At the r2SCAN+rVV10 level, LaYBiTe (R3m) shows a Fermi-level density of states of 0.43 per eV per atom.

At the r2SCAN+rVV10 level, C8H6Cd2I4N4 (P21/c) shows a calculated smallest valence-to-conduction band separation at the same k-point of 1.67 eV and a calculated Eg (with SOC) of 1.48 eV.